DFT results

DFT (PBEsol) gives a neutral Na-on-Pd antisite in NaLuPd6O8 in Pm-3 (32-atom cell, from the pure elements) a formation energy E_f of -1.2 eV.
r2SCAN+D3(BJ)-ATM predicts that SnZnCu₂SeTe₃ in Cm has an average volume per atom of 27 A^3/atom.
mBEEF gives the (0001) facet of AuPd₃Sb₈ in R-3 (11.3 Å slab) a workfunction of 4.6 eV.
BEEF-vdW gives a Pb atom occupying a Ga lattice site (PbGa) in rhombohedral GaLaO₃ (site fraction 1/8) a net magnetic moment of the simulation cell (spin only) of 0.999 μ_B and a maximum spin magnetic moment on a single atom of 0.255 μ_B.